Calculated properties

Ca2MgWN4 (space group Pmn21) by optB86b-vdW -> mean electron effective mass 1.29 m_e
Na2Li3SbO5 (space group Cm) by r²SCAN -> mean electron effective mass 0.47 m_e
Nb4Co4SiGe3 (space group P-43m) by revTPSS -> mean electron effective mass 0.25 m_e
RuOsTe4 (space group P2/m) by LDA -> mean electron effective mass 0.67 m_e
SrYAgSSe2 (space group Cmcm) by r²SCAN -> mean electron effective mass 0.63 m_e
Mo2S2SeTe (space group C2/m), freestanding sheet, 3 layers by r2SCAN+D3(BJ) -> mean electron effective mass 0.61 m_e
Cu2AlBSe4 (space group I-4) by GGA-PBEsol -> mean electron effective mass 0.13 m_e
Hf2Ni2AlAs (space group I-42d) by GGA-PBEsol (remark: doubtful) -> mean electron effective mass 0.47 m_e
Ba2HfSe4 (space group I4/mmm) by HISS -> mean electron effective mass 0.25 m_e
Ba3LaY3O9 (space group R3) by r²SCAN -> mean electron effective mass 0.48 m_e
Ca2Li8AsP3 (space group Pm) by GGA-PBEsol (remark: doubtful) -> mean electron effective mass 0.41 m_e
GeC (space group P42/mnm) by LDA -> mean electron effective mass 0.36 m_e
LaYGa2O6 (space group R32) by LDA -> mean electron effective mass 0.54 m_e
AlGa4Sb3Se3 (space group Pmm2) by GGA-PBEsol (remark: doubtful: the gap is so narrow that the bands may be inverted) -> mean electron effective mass 0.08 m_e
Ge4Sn2SeTe5 (space group Cm) by HISS (remark: doubtful: the cells may differ in a second way, such as a distortion that only some of them made, so their differences needn't come from the stated change) -> mean electron effective mass 0.26 m_e
NaAg11Sb4O16 (space group P2) by HISS -> mean electron effective mass 0.38 m_e
YScTa2Ir4Sb2P2 (space group Pm) by r²SCAN -> mean electron effective mass 0.31 m_e
K2TeIBr3 (space group Fmm2) by GGA-PBEsol -> mean electron effective mass 0.49 m_e
Mg4W3TeO16 (space group C2) by r²SCAN -> mean electron effective mass 1.65 m_e
MgBe2Zn2S5 (space group R3m) by GGA-PBEsol (remark: doubtful) -> mean electron effective mass 0.43 m_e
La3BiIn4O12 (space group Pm) by r2SCAN-L -> mean electron effective mass 1.12 m_e
BiGaO3 (space group P21/c) by GGA-PBEsol -> mean electron effective mass 1.12 m_e
AsSeCl (space group P63mc) by LDA -> mean electron effective mass 0.28 m_e
Hg2MgZnSe4 (space group I-4) by HSE -> mean electron effective mass 0.11 m_e
CsKMg2SbAs (space group Imm2) by mBJ -> mean electron effective mass 0.37 m_e
Hg2Mg2Zn2SSe5 (space group Cm) by r²SCAN -> mean electron effective mass 0.14 m_e
BaBF5 (space group Pmn21) by GGA-PBEsol -> mean electron effective mass 0.57 m_e
Sn6B3O9BrCl2 (space group R3) by LAK -> mean electron effective mass 0.90 m_e
CaMgSbI (space group R-3m), freestanding sheet, 1 layer by rVV10 -> mean electron effective mass 0.27 m_e
CsRb3Pd2H4 (space group Amm2) by N12 -> mean electron effective mass 0.35 m_e
InGaSe3 (space group C2/m), sheet, 1 layer by r2SCAN+D3(BJ) (remark: doubtful) -> mean electron effective mass 0.28 m_e
Ga2AlPAs2 (space group Imm2) by HLE16 -> mean electron effective mass 0.11 m_e